AlGa5N6 in Pm, monoclinic, neutral O_i defect, 24-atom supercell, referenced to the pure elements
functional: DFT (PBEsol)
formation energy E_f: 1.40 eV

VNb2TaN4(11-20) slab in P-6m2, hexagonal, t_film = 4.3 Å
functional: EV93
electronic density of states near the Fermi level (within about 0.2 eV): 0.784 states/eV per atom

Pb2MnZr6 in P-62m, hexagonal
functional: PET-OMat-S (machine-learned potential)
E_f: -0.23 eV/atom

Fe4MnSc in F-43m, cubic, Al_Fe defect, 1/16 substitution
functional: DFT (PBEsol)
electronic density of states near the Fermi level (within about 0.4 eV): 1.102 states/eV per atom
spin polarisation in the vicinity of the Fermi level: 21.71 %
total magnetization of the cell: 34.47 Bohr magnetons
maximum site-projected spin moment: 3.198 Bohr magnetons

B4 MgSe, Sb_Mg defect, 1/24 substitution
functional: HSE06 hybrid DFT
a: 4.247 Å
c-axis lattice parameter: 6.863 Å
average nearest-neighbor distance at the 4-coordinate dopant site: 2.903 Å
ΔV_atom/V_atom: 1.631 %

SnHgNa2Se4(100) slab in I-4, tetragonal, t_film = 10.1 Å
functional: HSE06 hybrid DFT
conduction band minimum below the vacuum level: 3.43 eV

ZrSc3Ge2C2 in P3m1, trigonal, Hf_Zr defect, 1/4 substitution
functional: SevenNet-l3i5 (machine-learned potential)
ΔE_sub: -0.16 eV

BiInS2(010) slab in C2/m, monoclinic, t_film = 7.4 Å
functional: DFT (PBEsol)
ionization potential: 4.60 eV

Cd5MgS2Se4 in R3, rhombohedral, In_Cd defect (next to 1 S and 3 Se), 1/10 substitution
functional: DFT (PBEsol)
remark: doubtful: the moment doesn't fit the electron count, so bands are partly filled on this k-mesh
total magnetization of the cell: 0.629 Bohr magnetons
maximum site-projected spin moment: 0.112 Bohr magnetons

Cd4OF6 in P42/nmc, tetragonal, H_F defect (site 1 of 2), 1/24 substitution
functional: DFT (PBEsol)
ΔE_sub: 3.69 eV

Ni3Mg2P(10-10) slab in P63/mmc, hexagonal, t_film = 8.5 Å
functional: r2SCAN meta-GGA
mean distance to the closest neighbouring atom: 2.385 Å
slab thickness between the outermost nuclei: 7.247 Å
shortest nearest-neighbor distance: 2.181 Å

paramelaconite (Cu4O3), Br_O defect (site 1 of 2), 1/12 substitution
functional: EV93
electronic density of states near the Fermi level (within about 0.4 eV): 0.481 states/eV per atom
spin polarisation in the vicinity of the Fermi level: -1.40 %
total magnetization of the cell: 1.837 Bohr magnetons
maximum site-projected spin moment: 0.398 Bohr magnetons

Cd5OS4(100) slab in I-4m2, tetragonal, t_film = 6.1 Å
functional: DFT-LDA
remark: doubtful: the cells may differ in a second way, such as a distortion that only some of them made, so their differences needn't come from the stated change
conduction band minimum below the vacuum level: 4.83 eV

Zr3GeO8 in I-42m, C substituting for O (4-fold site), 1 in 16
functional: DFT-LDA
total magnetization of the cell: 2 Bohr magnetons
maximum site-projected spin moment: 0.715 Bohr magnetons

YScSe2 in R3m, (11-20) surface, 9.6 Å film
functional: DFT (PBEsol)
calculated energy gap: 0.00 eV

ZnRh2Ge(110) slab in P4/mmm, tetragonal, t_film = 4.2 Å
functional: HSE06 hybrid DFT
remark: doubtful: it includes the strain energy of another functional's geometry
surface formation energy: 1.51 J/m²